First-principles data

| compound | space group | system | theory | remark | result |
|---|---|---|---|---|---|
| Al8Mo3 | C2/m | stoichiometric crystal, cell with β = 101° | r2SCAN + transition-state theory with r2SCAN vibrations | this method missed its lab check on diffusion in compounds; a lower path may exist | diffusion activation energy Q of Al along [100] for net transport, not tracer diffusion, at 300 °C 3.29 eV; lg D of Al parallel to a at 100 °C, mass-transport diffusivity rather than tracer diffusivity, D in cm² s⁻¹ -45.0; lg D of Al parallel to a at 300 °C, mass-transport diffusivity rather than tracer diffusivity, D in cm² s⁻¹ -29.5; lg D of Al parallel to a at 400 °C, mass-transport diffusivity rather than tracer diffusivity, D in cm² s⁻¹ -25.2; frequency factor D_0 for net Al transport along a (not the tracer value) 0.2 cm²/s; activation volume ΔV* of the net-transport diffusion coefficient of Al along a (not the tracer coefficient) 0.85 atomic volumes |
| intermetallic AuAl | P21/m, No. 11 | stoichiometric composition, β = 92° | r2SCAN + transition-state theory with r2SCAN vibrations | this method missed its lab check on diffusion in compounds; a lower path may exist | Arrhenius activation energy of the b-axis net-transport diffusion coefficient (not the tracer one) of Al at 300 °C 1.49 eV; log₁₀(D_b / cm² s⁻¹) for net Al transport at 100 °C (non-tracer) -21.3; log₁₀(D_b / cm² s⁻¹) for net Al transport at 300 °C (non-tracer) -14.3; log₁₀(D_b / cm² s⁻¹) for net Al transport at 400 °C (non-tracer) -12.4; Arrhenius prefactor for net Al transport diffusivity (not tracer diffusivity) along b 0.07 cm²/s; activation volume for net-transport (non-tracer) diffusion of Al along the b axis 0.74 atomic volumes |
| Re2Al | I4/mmm | stoichiometric crystal | RPBE + transition-state theory with r2SCAN vibrations | the same calculation in r2SCAN missed its lab check on diffusion in compounds; a lower path may exist | local Arrhenius slope −k_B ∂ln D/∂(1/T) at 300 °C for net-transport, non-tracer D of Al within the basal plane 5.05 eV; common logarithm of the basal-plane net-transport diffusivity (not the tracer value) of aluminum in cm²/s at 100 °C -67.6; common logarithm of the basal-plane net-transport diffusivity (not the tracer value) of aluminum in cm²/s at 300 °C -43.9; common logarithm of the basal-plane net-transport diffusivity (not the tracer value) of aluminum in cm²/s at 400 °C -37.3 |
| Al3Zr | I4/mmm | 0.2 at.% excess Al, D023 structure | RPBE + transition-state theory with r2SCAN vibrations | the same calculation in r2SCAN missed its lab check on diffusion in compounds; a lower path may exist | local Arrhenius slope −k_B ∂ln D/∂(1/T) at 300 °C for net-transport, non-tracer D of Al within the basal plane 2.45 eV; common logarithm of the basal-plane net-transport diffusivity (not the tracer value) of aluminum in cm²/s at 100 °C -34.6; common logarithm of the basal-plane net-transport diffusivity (not the tracer value) of aluminum in cm²/s at 300 °C -23.1; common logarithm of the basal-plane net-transport diffusivity (not the tracer value) of aluminum in cm²/s at 400 °C -19.9 |